First-principles data

## Zr3Ru2OsB3 [Pmma], species: Cu O2
r2SCAN results
driving force (−ΔE) for reaction with solid copper: 0.00 eV per Cu atom
first-step mass gain due to Cu uptake: 0.0 %
energy released on O2 uptake: 9.98 eV per molecule
first-step O2 uptake by mass: 1.0 %